Calculated properties

| crystal | space group | case | theory | result |
|---|---|---|---|---|
| EuCdSn(10-10) surface | P6₃mc | outermost layer half a layer of Eu, subsurface CdSn | r2SCAN | outer atoms move out from slab middle (Eu) -0.23 Å |
| AgHg₂GaS₄ | I-42m | - | r2SCAN | energy above hull 18 meV/atom; cohesive energy 2.73 eV/atom; density 6.19 g/cm³; formation energy with spin-orbit coupling -0.425 eV/atom |